Simulation summary

a free-standing (101) film of 6 cation layers cut from tetragonal (P42/nmc) HfO2 (indexed on a 3.6 × 3.6 × 5.2 Å cell, bare, doped with 1 Y for Hf and 1 interstitial H per 45 Å² cell, dopants in the second cation layer) was studied in r2SCAN on r2SCAN+rVV10 geometries (remark: not checked against measurements; the doped film is only metastable), where its solution energy (taking up bixbyite Y2O3 and H2O and giving off monoclinic HfO2) equals -0.310 eV per Y and its doping-induced shift of the dopant-side vacuum level relative to the far-side vacuum level equals 0.53 eV.